DFT results

Formula; Symmetry; Theory; Remark; Result
ZrFe₂Cu; I4/mmm; DFT (r2SCAN); the magnetic order is undecided; "site magnetic moment (max.) 2.76 μ_B; magnetization 0.00 T; magnitude of the spin polarization at the Fermi level 0.00 %; E(lowest non-FM order) − E(FM) -2 meV per magnetic atom"
MnTiTe2; Pbcn; HSE06+D3; -; "site magnetic moment (max.) 4.42 μ_B; magnetization 0.00 T"
Ti₄Cu₈In₃Al; Pm3̄m; DFT (r2SCAN); -; "site magnetic moment (max.) 0.67 μ_B; magnetization 0.00 T; magnitude of the spin polarization at the Fermi level 0.00 %; E(lowest non-FM order) − E(FM) -6.4 meV per magnetic atom"
NiFeHfO₅; Pc; r²SCAN+U; -; "site magnetic moment (max.) 3.86 μ_B; magnetization 0.00 T; E(lowest non-FM order) − E(FM) -108 meV per magnetic atom"
AlMo₃O₆; Pna2₁; DFT (r2SCAN); -; "site magnetic moment (max.) 0.88 μ_B; magnetization 0.00 T; magnitude of the spin polarization at the Fermi level 0.00 %; E(lowest non-FM order) − E(FM) -84 meV per magnetic atom"
BaMnTaN₃; P2₁/c; DFT (r2SCAN); -; "site magnetic moment (max.) 3.70 μ_B; magnetization 0.00 T; E(lowest non-FM order) − E(FM) -102 meV per magnetic atom"
Gd₂MnCrO₆; P2₁/c; r²SCAN+U; -; "site magnetic moment (max.) 6.85 μ_B; magnetization 0.72 T; E(lowest non-FM order) − E(FM) -14.3 meV per magnetic atom"
GeIrF8; Cc; r²SCAN+rVV10; the magnetic order is undecided; "site magnetic moment (max.) 0.45 μ_B; magnetization 0.00 T; E(lowest non-FM order) − E(FM) -1 meV per magnetic atom"
RuO3; P21; r²SCAN+rVV10; -; "site magnetic moment (max.) 0.57 μ_B; magnetization 0.00 T; E(lowest non-FM order) − E(FM) -78 meV per magnetic atom"
Sr₃Sc₃Sb₄; P4/m; DFT (r2SCAN); -; "site magnetic moment (max.) 0.50 μ_B; magnetization 0.00 T; E(lowest non-FM order) − E(FM) -65 meV per magnetic atom"
Mn₁₃Pd₇Ga; C2; DFT (r2SCAN); the magnetic order is undecided; "site magnetic moment (max.) 3.97 μ_B; magnetization 0.14 T; magnitude of the spin polarization at the Fermi level 0.00 %; E(lowest non-FM order) − E(FM) -282 meV per magnetic atom"
Ce₃EuErN₅; P3̄m1; DFT (r2SCAN); "4f moments left out; the magnetic order is undecided"; "site magnetic moment (max.) 6.52 μ_B; magnetization 0.61 T; magnitude of the spin polarization at the Fermi level 75 %; E(lowest non-FM order) − E(FM) 0.0 meV per magnetic atom"
La₈Fe₄Ti₄P₃N₁₂S; P4mm; DFT (r2SCAN); -; "site magnetic moment (max.) 2.59 μ_B; magnetization 0.00 T; magnitude of the spin polarization at the Fermi level 0.00 %; E(lowest non-FM order) − E(FM) -226.8 meV per magnetic atom"
LiCoMn₂S₄; I4̄2m; DFT (r2SCAN); -; "site magnetic moment (max.) 3.97 μ_B; magnetization 0.44 T; magnitude of the spin polarization at the Fermi level 100 %; E(lowest non-FM order) − E(FM) -176 meV per magnetic atom"
Fe₂ScSbS₅; P2₁; r²SCAN+rVV10; -; "site magnetic moment (max.) 3.40 μ_B; magnetization 0.00 T; E(lowest non-FM order) − E(FM) -116 meV per magnetic atom"
Ti₂NbAl₂; Pnma; DFT (r2SCAN); -; "site magnetic moment (max.) 0.42 μ_B; magnetization 0.00 T; magnitude of the spin polarization at the Fermi level 0.00 %; E(lowest non-FM order) − E(FM) -8 meV per magnetic atom"